PBEsol run on amorphous SiO2 with 4.1 OH per nm², band of the umbrella of CH3 bonded to C (mixed with the wag of CH2 bonded to C and N; 2 modes per cell) at the reacting site before the step O-H* + (O)2Hf(NEtMe)2* → (O)3Hf(NEtMe)* + HNEtMe (earlier: Hf(NEtMe)4 binds at O-H and loses NEtMe as HNEtMe, then the grafted group loses NEtMe as HNEtMe to another O-H), 1.5 nm² cell (remark: such values missed their lab check in r2SCAN+rVV10; one small patch, and a learned potential made the glass) finished: intensity-weighted mean harmonic frequency = 1331 cm^-1